Simulation summary

tetragonal CuO in P42/mmc, no. 131 was studied in PW91, where its formation energy equals -0.59 eV/atom. Measurements on CuO (monoclinic, C2/c) find a formation enthalpy of -155.2 kJ/mol, or -0.8043 eV/atom (298 K). Within PBE+D3(BJ), an Au dopant on a Mg site (Au_Mg) (next to 6 Br) in trigonal Mg2Br3I in P3m1, no. 156 (1/8 substitution) (remark: doubtful) is found to have a lattice constant c of 12.79 Å. A neutral missing Te atom (v_Te) (site 3 of 6) in monoclinic BiSb3Te6 in Cm, no. 8 (30-atom host supercell, chemical potentials taken from the elemental phases) was studied in PBEsol+D3 (remark: doubtful: it includes the strain energy of another functional's geometry), where its formation energy equals 2.14 eV. A Sb dopant on a Se site (Sb_Se) (3-fold site) in a sheet of Bi2Se3 (doped with 4.76% antimony) was studied in PBE+D4 (remark: doubtful), where its net spin moment of the cell equals 0.000 μB and its largest spin moment on one atom equals 0.000 μB. A N dopant on a Se site (N_Se) (site 1 of 3) in trigonal Hf2Se3Te in P-3m1, no. 164 (doped with 16.7% nitrogen) was studied in PBE+D3(BJ), where its density of states within about 0.4 eV of the Fermi level equals 0.392 states/eV per atom. Within LAK, a trigonal CaGaGeH(11-20) slab in P3m1, no. 156 (thickness t = 4.2 Å) is found to have an ionization potential of 4.19 eV. Within PBEsol, a (001) slab of moganite (SiO2) (thickness t = 13.7 Å) is found to have a surface energy of 2.20 J/m2. Experimentally, SiO2 (amorphous, fused silica) has a mean surface energy of 0.3 J/m² (approximate, solid-vapour). Within PBE, a neutral W vacancy in WTi3Si4 in Pmm2 (32-atom cell) is found to have a mean outward shift of the defect site's first shell of neighbours of -0.061 Å and a largest shift of a host atom of 0.173 Å. tetragonal Sc2S2Se in I-4m2, no. 119 was studied in PET-OMAD-S (machine-learned potential), where its formation energy equals -1.65 eV/atom. Within HSE06@PBE, a 2H-SiC(10-10) slab in P63mc, no. 186 (10.7 Å film with H-terminated surfaces) is found to have an ionization potential of 5.55 eV. Within PBE+U, Rb2CrF6 in Fm-3m is found to have a magnetic moment of 0.22 μB/atom. a tetragonal rutile SnO2(100) slab (thickness t = 12.0 Å) was studied in HSE06@PBE, where its theoretical band gap equals 2.81 eV. When bulk SnO2 (P42/mnm) is measured, the band gap is 3.5 eV (approximate). A slab cut parallel to the (0001) plane of Cu (≈14 Å thick, Cu → Ag substitution at the outermost Cu sites) was studied in PBEsol (remark: doubtful), where its work function equals 4.75 eV. a tetragonal Co2ZrSi2(100) slab in I4/mmm, no. 139 (thickness t = 7.4 Å) was studied in LDA, where its surface energy equals 3.05 J/m2. Within PBE, Zr6CN3 in R3 is found to have a density of states within about 0.4 eV of the Fermi level of 0.550 states/eV per atom. a trigonal MnZnTe2(10-10) slab in P-3m1, no. 164 (thickness t = 10.7 Å) was studied in PBE, where its mean distance to the nearest neighbour equals 2.837 Å, its distance between the film's outermost nuclei equals 9.705 Å and its shortest distance between two atoms equals 2.813 Å.